Calculated properties

CsZnI3 [No. 36]
functional: r²SCAN+rVV10
magnetic moment: 0.00 μB per atom